formula	symmetry	system	theory	bulk modulus K [GPa]
Ga2Al2P3Sb	R3m, No. 160	-	GFN1-xTB (tight binding)	69
Sr2Au2AsSb	P-6m2, No. 187	-	MACE-MPA-0 (machine-learned potential)	49
NaCl-type CuO	-	-	LDA	236
Ca3YTe4	Cmmm, No. 65	-	PET-OMAD-S (machine-learned potential)	41
Cr2FeGa	F-43m, No. 216	-	PET-OMat-S (machine-learned potential)	138
BeZn4Se4Te	R3m, No. 160	-	MACE-MPA-0+D3(BJ) (machine-learned potential)	66
SrGeF6	R-3m, No. 166	-	GGA-PBEsol	63
Zn4SSeTe2	I-42m, No. 121	-	PET-MAD-S 1.6 (machine-learned potential)	55
LiCd2GaTe4	I-42m, No. 121	on the lattice of LiCd2InTe4	GGA-PBEsol	28
NiAgPd2In2	P3m1, No. 156	-	HSE06	129
CoNiGeSi3	R3m	-	HSE06	172
Re3Cr2	P4/mmm, No. 123	-	PET-OMat-S (machine-learned potential)	297
YInOSe2	P4/nmm, No. 129	-	MACE-MPA-0 (machine-learned potential)	67
CoSnAl2	Cmcm, No. 63	on the lattice of CoGaAl2	r²SCAN	198
Y3Ni3Sn	Cmcm	-	GGA-PBEsol	94
Hf4CrN4	I4/m, No. 87	-	MACE-MPA-0 (machine-learned potential)	203